HSE06 predicts that a niobium–oxygen defect pair (Nb_Zr–O_i) in baddeleyite (zirconia) (defect charge -2, electron spin 1/2, point symmetry ~C1) has a net spin magnetization summed over all Nb sites of 0.78 electrons, a net spin magnetization summed over all O sites of 0.18 electrons and a net spin magnetization summed over all Zr sites of 0.04 electrons.